Calculated properties

Calculations on ZrCp(NMe2)3 adsorbed on bare W(110) (non-dissociative adsorption, θ = 0.88 nm⁻²) with r2SCAN+rVV10 yield a net QTAIM charge of the adsorbate of -0.50 e and a work function change upon adsorption of -1.82 eV. With r2SCAN with HSE06 band edges, we obtain for a Ru_W center in tungstic oxide (P2_1/c, monoclinic) (at the chemical-potential limit giving the lowest formation energy, Δμ(Ru) = -1.39 eV, Δμ(W) = -5.96 eV (elemental references)) (remark: not checked against measurements) a defect formation energy at the valence band maximum (q = +2) of -0.22 eV, a defect formation energy at the valence band maximum (q = +1) of 0.90 eV, a defect formation energy at the valence band maximum (q = 0) of 2.18 eV, a defect formation energy at the valence band maximum (q = -1) of 3.75 eV, a defect formation energy at the valence band maximum (q = -2) of 5.90 eV and a defect formation energy at mid-gap of 2.18 eV. With r2SCAN+rVV10, we obtain for Ti-doped Pbcn HfO2 (12.5 cat.% Ti) (fully relaxed, single Hf28Ti4O64 SQS) (remark: not checked against measurements) a total energy relative to the ferroelectric orthorhombic phase (Pca21) of 23.9 meV per formula unit. With ωB97X-D3(BJ), we obtain for gaseous SMe⁻ (singlet, anion of: methanethiyl radical) a zero-point vibrational energy of 0.990 eV, a lowest harmonic frequency of 738 cm-1 and a highest harmonic frequency ω_max of 3031 cm-1. With r2SCAN on r2SCAN+rVV10 geometries, we obtain for intact adsorbed HfI4 on clean C54 TiSi2(001) surface (surface concentration Γ = 0.64 nm⁻²) (remark: the thin slab distorts; the surface is metastable, as it has a lower form) a work function Φ of the adsorbate/substrate system of 4.15 eV. Calculations on an O_N-v_N pair in beta-trisilicon tetranitride (P6_3/m, hexagonal) (charge 0, C1 but nearly Cs symmetry, atom: the defect's O, with 2 Si as neighbours) with RPBE at r2SCAN's lattice yield an ω_E (stiffest axis, all other atoms clamped) of 796 cm-1. With r2SCAN, we obtain for Ge on Mg's site in MgO (Fm-3m) (in its lowest form at each charge) (remark: not checked against measurements) an isotropic elastic dipole in charge state +2 with the Fermi level at the VBM (positive for lattice expansion) of 1.6 eV. With LAK + Boltzmann transport with a constant mean free path, we obtain for BaMg2Ge2 (I4/mmm, tetragonal) (r2SCAN-relaxed structure) (remark: the same calculation in r2SCAN missed its lab check; the mean Hall coefficient's sign depends on the scattering that is assumed) an ordinary R_H (B ∥ a, B → 0, 295 K) of 11.1 ×10⁻¹⁰ m³/C, an initial slope dρ_H/dB of the ordinary Hall resistivity at 295 K for B ∥ c (negative if electron-like) of -6.08 ×10⁻¹⁰ m³/C and a direction-averaged initial slope dρ_H/dB of the ordinary Hall resistivity at 295 K (negative if electron-like) of 5.35 ×10⁻¹⁰ m³/C. Calculations on bromine atom replacing selenium in a free-standing 2H-MoSe2 monolayer with r2SCAN+rVV10 (remark: not checked against measurements) yield an E_f (q = 0) vs. solid Br and solid Se of 1.39 eV. Calculations on a free-standing (100) film of 4 cation layers cut from polar orthorhombic (Pca21) Hf0.5Zr0.5O2 (polar axis c, Hf and Zr in alternate planes, in-plane lattice relaxed, with areas as cut, bare, faces named by its polarization as cut) with r2SCAN+rVV10 (remark: not checked against measurements) yield a bulk energy of the parent phase with respect to monoclinic P21/c bulk of 38.7 meV per cation. Calculations on Pca2₁ Hf0.5Zr0.5O2 (ε_biax = -3%, (011) film, one Hf16Zr16O64 SQS, monodomain, axes: 1 long, 3 along P (P = 0 in fluorite)) with PBEsol (remark: not checked against measurements) yield a d33,eff of a clamped film along the film normal of -0.65 pm/V. Calculations on the transition state of the gas-phase oxidative addition Ir(Me-amd)(CO) + NH3 → IrH(Me-amd)(NH2)(CO) (singlet path; Me-amd: N,N'-dimethylacetamidinate) with ωB97X-D3(BJ) yield an imaginary frequency magnitude of 1030 cm-1 and a Hirshfeld charge of the first reactant fragment of 0.03 e. Calculations on Cu-site Be at the (111) ESF in copper (Fm-3m, cubic) with r2SCAN (remark: this method missed its lab check) yield a Δγ per 1% of sites (dilute random solution estimate) of -3.0 mJ/m². With harmonic transition-state theory on rev-vdW-DF2, we obtain for CCN* → C2* + N* on Co/Si-terminated CoSi(100) (remark: this method missed its lab check on barriers) a log10 of the forward rate coefficient in s⁻¹ at 200 °C of -1.5, a log10 of the forward rate coefficient in s⁻¹ at 300 °C of 0.9, a log10 of the forward rate coefficient in s⁻¹ at 400 °C of 2.6 and a log10 of the backward rate constant in site⁻¹ s⁻¹ at 300 °C and unit coverages of 5.3. Calculations on the gas-phase reaction Al(NMe2)2(OH) → Al(NMe2)(OH) + NMe2 with ωB97M-V//PBE0-D3(BJ) in PySCF (remark: not checked against measurements) yield a bond dissociation enthalpy at 298 K of 386.3 kJ/mol. With r2SCAN+rVV10, we obtain for a surface Mo atom (bonded to 10 Mo, and to Ge of the adsorbate; 0.1 Å above the adsorbate-free surface's top heavy atom) beside reacted GeH4 (split into GeH (on Mo) and 3 × H (on Mo)) on bare Mo(110) (coverage 0.89 per nm²) (remark: other products may be lower) a smallest bond length d(Mo–Mo) of 2.70 Å, a d_max(Mo–Mo) of 3.16 Å and a substrate–adsorbate bond distance d(Mo–Ge) of 2.94 Å.